Calculated properties

## initially bare Si(100), with buckled dimers (p(2×2)), after adsorbing 10.2 F per nm², removal of one surface atom as SiF4(g), 1.18 nm² cell
r²SCAN+rVV10 results
remark: not checked against measurements; a rebuilt layer, which a real surface needn't reach; an upper bound
energy required for removal at the least strongly held site found, any ligands being taken from the surface: 3.20 eV